DFT results

HSE06-D3(BJ) run on AlN(10-10), with one NH2 on each top Al and one H on each top N, band of the bend of NH bonded to three Al (the 3rd highest in wavenumber of 3 such; 2 modes per cell) at the reacting site after the step N-H* + HfCl4 → N-HfCl3* + HCl, 0.9 nm² cell (remark: not checked against measurements; the product may have lower forms) finished: infrared intensity I⊥ (per cell, field perpendicular to the surface plane) = 6.4 km/mol
HSE06 on r2SCAN geometries run on a-InGaZnO (In:Ga:Zn = 2:1:3), O atom (bonded to 3 In; to 3 In and 1 Zn without the defect; 1.52 Å from the defect) at an O vacancy holding two H (charge +2; as one H on metal and a hydroxyl; the missing O was bonded to 1 In and 2 Zn; nearest metals Zn at 1.9 Å, In at 2.2 Å, Zn at 2.4 Å, In at 3.1 Å and Zn at 3.6 Å) (remark: such values missed their lab check; a learned potential made the glass) finished: ¹⁷O quadrupole coupling C_Q (eQV_zz/h) = 3.89 MHz
transition-state theory on r2SCAN+rVV10 run on amorphous hydrogenated silicon carbonitride (a-SiCN:H) containing 39 at.% hydrogen (Si₃₆N₂₂C₂₈H₅₄ model), reaction Si-N + HF → Si-F + H-N of one molecule with one Si-N bond, one site selected as typical, initial bond length 1.77 Å, attacked Si linked to 1 N and 3 C, leaving-group N to 3 Si at 113° and 119° to the bond being broken (remark: not checked against measurements; the glass is a bond-switching model; the highest of 2 saddles; no tunnelling or back reaction) finished: log10 of the pre-exponential factor in s⁻¹ at 900 °C, including the zero-point contribution = 12.2
transition-state theory on optB88-vdW//r2SCAN+rVV10 run on amorphous Si₃N₄ with surface densities of 4.3 NH₂ and 4.3 NH per nm², reaction [C2H3O2]* + HfCl4 → Cl* + [C2H3O2]HfCl3 at a full inhibitor layer of acetic acid (bound by AcOH + NH2* → C2H3O2* + NH3; 4.3 per nm²), in-plane cell area 1.16 nm², pressure of the gas 10 Pa (remark: not checked against measurements; its edge-sharing tetrahedra may be unusually reactive; one patch of a glass that a learned potential made; the slab has a lower form; with estimated vibrations) finished: lg(r_net / s⁻¹) per site, competing pathways excluded, T = 150 °C = -20.1, lg(r_net / s⁻¹) per site, competing pathways excluded, T = 250 °C = -13.7, lg(r_net / s⁻¹) per site, competing pathways excluded, T = 350 °C = -9.5